Computed values

| Formula | Space group | Method | Remark | Result |
|---|---|---|---|---|
| ZnSiO3 | Amm2 | vdW-DF-cx | - | calculated band gap Eg 3.15 eV |
| monoclinic ordered InP0.5Sb0.5 | #8 | GGA-PBEsol | - | cell volume per atom 29.7 Å³ per atom |
| tetragonal AlCuRu2 | #123 | AM05 | - | cell volume per atom 12.7 Å³ per atom |
| tetragonal CuAg2PS4 | #82 | GGA-PBEsol | - | formation energy per atom -0.24 eV/atom |
| tetragonal Ag2Pt | #139 | r²SCAN | - | phonon-limited basal-plane resistivity at 300 K 3.013 uOhm cm; c-axis electron-phonon resistivity at 300 K 3.881 uOhm cm; EPC constant λ 0.173; electron mean free path (EMFP) at 300 K 30.90 nm |
| tetragonal PbMnAg2S4 | #121 | HSE | doubtful: it relaxed to a cell whose proportions differ from the given one's by over 8% | lowest optical phonon frequency at Γ (imaginary shown as negative) 43.91 cm-1 |
| tetragonal Ni2Zr2GeSi | #99 | MACE-MPA-0 (machine-learned potential) | without LO-TO splitting | top zone-centre optical mode 334 cm-1 |
| monoclinic yttrium sulfide | #15 | PET-OMat-S+D3(BJ) (machine-learned potential) | - | direction-averaged lattice contribution to the thermal conductivity at 300 K 4.494 W/m·K; κl,avg (300 K, no isotope scattering) 4.508 W/m·K |